Computed values

| Crystal | Space group | System | Functional | Remark | Result |
|---|---|---|---|---|---|
| amorphous HfO2 between TiN(001) electrodes with 5.2 more O per nm² | - | added C atom (bonded to 1 N at 1.32 Å and 3 Ti at 1.99 to 2.34 Å; in the electrode's outer plane) at interstitial C (in the electrode's outer plane) in a stack | r2SCAN ΔSCF | atoms' shifts narrowly missed their lab check; one small model of the interface; the stack has a lower, rebuilt form; includes a wider rearrangement of the stack; atoms move off their sites; the oxide's binding energies are probably too high | core-level C 1s binding energy (from the Fermi level, calibrated to one measured line) 283.21 eV |
| B2 YCd | #221 | r2SCAN structure | HSE06 + Boltzmann transport with a constant relaxation time | the same calculation in r2SCAN missed its lab check on Hall coefficients for a constant mean free path | ordinary weak-field Hall coefficient at 295 K (negative if electron-like) 1.22 ×10⁻¹⁰ m³/C |
| gas-phase dissociation ZnEt(NCO) → ZnEt + NCO | - | - | ωB97M-V//ωB97X-D3(BJ) | not checked against measurements | bond dissociation energy at 0 K 4.55 eV |
| gas-phase ligand exchange between ZnCl$_2$ and Al(CH$_3$)$_3$ to form Zn(CH$_3$)Cl and Al(CH$_3$)$_2$Cl | - | - | PW6B95-D3(BJ)//ωB97X-D3(BJ) | not checked against measurements | reaction enthalpy at 298 K -49.9 kJ/mol |